crystal, system, theory, remark, result
"substrate-free ZrO2 film with a thickness of 8 cation layers, cut parallel to the (011) plane of the polar Pca21 crystal", "polarization along c, 1 Cl⁻ adsorbed on the positive surface and 1 H⁺ on the negative surface per 38 Å² cell", r²SCAN+rVV10, not checked against measurements, spacing between cation layers 7 and 8 (counted from the polarization's positive face) 1.619 Å
bare β-Si3N4(0001), "etch step CH3F(g) → CH3 (on 1 N) + F (on 1 Si) (CH3F breaking its C-F bond), 1.50 nm² cell", transition-state theory on rev-vdW-DF2//r²SCAN+rVV10, "not checked against measurements; a lower path may exist; the surface is metastable, as it has a lower form", "log10 of the rate of crossing the barrier in s⁻¹ (from the gas at 1 Torr, per free site, 600 °C) 4.4; log10 of the rate constant of crossing the barrier in s⁻¹ (from the adsorbed state, 25 °C) 3.4; log10 of the rate constant of crossing the barrier in s⁻¹ (from the adsorbed state, 250 °C) 7.3; log10 of the rate constant of crossing the barrier in s⁻¹ (from the adsorbed state, 600 °C) 9.5"
"initially bare Pd(111), after adsorbing 15.3 H per nm²", 0.79 nm² cell, r²SCAN+rVV10, from a provisional projection; its electronic state is in doubt; r2SCAN+rVV10's magnetism here may be an artefact, "mean H-Pd ICOHP (added H bonded to 3 Pd, in an fcc hollow) -1.65 eV; mean H-Pd bond order ICOBI (added H bonded to 3 Pd, in an fcc hollow) 0.24"
gadolinium-doped tetragonal Hf0.5Zr0.5O2 (space group P42/nmc) with Gd on 6.25% of its cation sites and compensating vacancies on 1.56% of its O sites, "film constrained in plane to the (111) net of the polar phase, biaxially strained by +2%, own lowest-energy orientation, alloy modeled by one Hf15Zr15Gd2O63 SQS", r²SCAN+rVV10, "this method missed its lab check; the tetragonal cell is distorted, and is tetragonal only on average", "mean static permittivity (at fixed strain) 33.6; static permittivity normal to the film (at fixed strain, with its fourfold axis at about 55° to the film's normal) 31.9; lowest principal static permittivity (at fixed strain) 19.9; middle principal static permittivity (at fixed strain) 35.5; highest principal static permittivity (at fixed strain) 45.3"
amorphous In-Ga-Zn oxide (In:Ga:Zn = 2:1:2), "O atom (neighbours Zn at 1.93 Å (which has 4 O), In at 2.09 Å (5 O), In at 2.14 Å (6 O); 2.01 Å from the defect) at an O vacancy (charge +2; the missing O was bonded to 2 In and 2 Zn; nearest metals Zn at 1.8 Å, In at 2.3 Å, Zn at 2.9 Å, In at 2.9 Å and Zn at 3.2 Å)", LAK ΔSCF on r²SCAN geometries, "not checked against measurements; a learned potential made the glass; without the cell's charged background, about 0.2 eV higher per unit of positive charge", core-level O 1s binding-energy shift (relative to its element's mean in the defect-free film) -0.31 eV
regular O atom near the interface of HfO2/SiO2 on Si(001), "1.3 Å into the amorphous SiO2 from interface 1, the upper (001) face of Si against SiO2, total charge +1, reaction: H in a bond of the channel → H on the interface's O", HISS + transition-state theory with a kT/h prefactor, one path at one site in one model; the reactants have a lower arrangement; not checked against measurements, log10 of the zero-point-corrected forward rate per second (at 125 °C) -10.1; log10 of the zero-point-corrected forward rate per second (at 400 °C) -0.5
bare W(110), "bis(cyclopentadienyl)dimethylhafnium adsorbed on a full inhibitor layer of acetylacetone (enol) (bound by Hacac → C5H7O2* + ½ H2; 2.7 per nm²), less one molecule per cell,, 1.48 nm² cell", rev-vdW-DF2//r²SCAN+rVV10, not checked against measurements, molecular adsorption energy (negative if bound) -1.59 eV
gas-phase reaction Al(vinyl)3 → Al(vinyl)2 + vinyl, -, a collision-limit estimate on ωB97M(2)//PBE0-D3(BJ), not checked against measurements, log10 of an upper bound on the high-pressure rate constant in s⁻¹ (200 °C) -23.8; log10 of an upper bound on the high-pressure rate constant in s⁻¹ (300 °C) -16.3; log10 of an upper bound on the high-pressure rate constant in s⁻¹ (400 °C) -11.0